Computed values

Within RPBE on rescaled r2SCAN geometries, an unsupported 1.07-nm-thick nanosheet with (0001) faces, made of Ru [P63/mmc, #194] (thickness: 5 atomic layers, adsorbate: O (ordered, top side only), coverage: 7.9 atoms/nm²) (remark: not checked against measurements) is found to have an E_ads per O atom (vs. ½ O2, negative = exothermic, ZPE excluded) of -2.42 eV.

Within r2SCAN meta-GGA, an unsupported 0.61-nm-thick nanosheet with (110) faces, made of AlNi [Pm-3m, #221] (thickness: 3 atomic layers, adsorbate: O (ordered, top side only), coverage: 8.6 atoms/nm²) (remark: not checked against measurements) is found to have an E_ads per O atom (vs. ½ O2, negative = exothermic, ZPE excluded) of -3.72 eV.